* HfNb2CN2 in #156: SevenNet-0 (machine-learned potential) heat of formation -1.05 eV/atom
* Ru2AsO in #25: DFT-LDA (remark: doubtful) heat of formation 0.04 eV/atom
* titanium tin molybdenum sulfide Ti2SnMoS8 in #12: DFT (PBEsol) heat of formation -0.89 eV/atom
* layered hexagonal AlN, P63/mmc starting geometry: DFT (PBE) heat of formation -1.30 eV/atom [measured: AlN (hexagonal, P63mc): formation enthalpy -318 kJ/mol (298.15 K)]
* yttrium nickel silicide Y6Ni16Si7 in #225: DFT (PBE) heat of formation -0.68 eV/atom
* calcium dysprosium cobalt arsenide CaDyCo3As4 in #139: DFT (PBE) heat of formation -0.66 eV/atom
* ordered CsCuBr2.5I0.5 in #42: PET-OMat-S (machine-learned potential) heat of formation -1.03 eV/atom
* KHTa2O6 in #146: DFT (PBE) heat of formation -2.25 eV/atom